First-principles data

formula, symmetry, functional, result
BaAsH, Cmcm, PBEsol with the coupling to phonons, Sommerfeld coefficient 3.45 mJ/(mol K²)
rhombohedral KHf3N4, "R-3m, No. 166", r2SCAN, E_f -1.66 eV atom⁻¹
orthorhombic TlLa2CuTe4, "Cmcm, No. 63", r2SCAN+rVV10, magnetization M 0.00 Bohr magnetons per atom
CaAl2Si2-type BaCd2As2, "P-3m1, No. 164", r2SCAN+rVV10, average electron effective mass 0.14 m_0
monoclinic tantalum oxyphosphate, "Cc, No. 9", HSE06, E_f -2.69 eV atom⁻¹
hexagonal KLaSe2, "P63/mmc, No. 194", r2SCAN+rVV10, magnetization M 0.00 Bohr magnetons per atom
cubic BaSrCaMoO6, "F-43m, No. 216", the Bethe-Salpeter equation (on r2SCAN's bands), total oscillator strength per unit volume of the lowest-energy bright exciton 1.41 per nm³; E(S_1) − E(T_1) 322.7 meV; Bethe-Salpeter binding energy E_b of the first singlet exciton 1.026 eV; first bright exciton energy above S_1 592 meV
cubic Ca4Rh7P6, "Im-3m, No. 229", "a learned potential, quasi-harmonic to first order, on a structure that the potential relaxed and DFT didn't", "MLIP-predicted CLTE at room temperature, averaged over the three axes 11.4 ×10⁻⁶ K⁻¹; mean linear thermal expansion coefficient from 300 to 1000 K predicted by a machine-learning potential 12.2 ×10⁻⁶ K⁻¹; thermodynamic Grüneisen parameter at room temperature computed with a machine-learned interatomic potential 1.93; thermal pressure coefficient αK_T at room temperature (MLIP) 4.58 MPa/K; MLIP-predicted coefficient of thermal expansion α_a at room temperature 11.4 ×10⁻⁶ K⁻¹; MLIP-predicted axial thermal expansion coefficient α_b at room temperature 11.4 ×10⁻⁶ K⁻¹"
tetragonal lithium scandate, "I41/amd, No. 141", the Bethe-Salpeter equation (on r2SCAN's bands), Bethe-Salpeter binding energy E_b of the first singlet exciton 0.524 eV; first bright exciton energy above S_1 239 meV; E(first non-dark singlet) − E(S_1) 239 meV; E(S_1) − E(T_1) 31.4 meV
monoclinic Hg5As2I4, "P21, No. 4", r2SCAN+rVV10, magnetization M 0.00 Bohr magnetons per atom
trigonal Sc3ZrIn2N2, "P3m1, No. 156", r2SCAN, E_f -1.32 eV atom⁻¹
trigonal Ba2MgMoN4, "P3121, No. 152", r2SCAN with independent particles and HSE06's gap, independent-particle electronic dielectric constant 5.45; reciprocal dispersive power 14.4; difference in optical absorption threshold between polarizations 0.12 eV; α at λ = 589 nm 0.00 per μm